Simulation summary

HSE06 run on NbPdPt (#107) finished: ΔE_f = -0.7 eV atom⁻¹
LAK run on Cs2NaLuI6 (#225) (remark: doubtful: it includes the strain energy of another functional's geometry) finished: ΔE_f = -1.8 eV atom⁻¹
rev-vdW-DF2 run on WSTe (C2/m) (remark: doubtful: it includes the strain energy of another functional's geometry) finished: ΔE_f = -0.3 eV atom⁻¹
LDA run on Ba2Cd3AgGe4 (#21) (remark: doubtful: it includes the strain energy of another functional's geometry) finished: ΔE_f = -0.4 eV atom⁻¹
r2SCAN run on In2Ga3P3Te2Se (#25) finished: ΔE_f = -0.5 eV atom⁻¹
mBEEF run on WAg2Cu (P4/mmm) finished: ΔE_f = 0.5 eV atom⁻¹
PBEsol run on Ca2PdAuP2 (#187) finished: ΔE_f = -1.0 eV atom⁻¹
SG4 run on Au2SnInSb (#156) finished: ΔE_f = -0.1 eV atom⁻¹
r2SCAN+D4 run on LiAlS2 (#156) (remark: doubtful: it includes the strain energy of another functional's geometry) finished: ΔE_f = -1.4 eV atom⁻¹
r2SCAN+D3(BJ)-ATM run on Zn2Sb2O7 (#12) finished: ΔE_f = -1.4 eV atom⁻¹
MACE-MPA-0 (machine-learned potential) run on Ag4AuSn (#5) finished: ΔE_f = 0.0 eV atom⁻¹
r2SCAN run on K2ScSbTe3S (#6) finished: ΔE_f = -1.1 eV atom⁻¹